{"formula": "gaseous Cu(S2CNMe2)2", "case": "derived from the crystal (space group C2/c, 4 formula units per primitive cell)", "xc": "rev-vdW-DF2", "lowest vibrational frequency in the harmonic approximation [cm-1]": 11}
{"formula": "amorphous phase of In-Ga-Zn-O with 3:2:1 cation stoichiometry", "case": "O atom (bonded to 2 In and 1 Ga; to 3 In and 1 Ga without the defect; 3.04 Å from the defect) at an O vacancy holding one H (charge -1; as H on metal; the missing O was bonded to 2 In and 1 Ga; nearest metals Ga at 1.7 Å, In at 1.8 Å, In at 2.2 Å, Ga at 3.1 Å and Ga at 3.4 Å)", "xc": "DFT-r2SCAN", "remark": "such values missed their lab check; a learned potential made the glass; it may ionize in a larger cell; metals trap two of the electrons, and in HSE06 such forms are almost never as stable as charge +1", "¹⁷O QCC (C_Q) [MHz]": 4.24, "electric field gradient asymmetry parameter": 0.30}